Simulation summary

IrPt5Zn6 (P2/m) by DFT (r2SCAN) -> DOS(E_F) 0.25 per eV per atom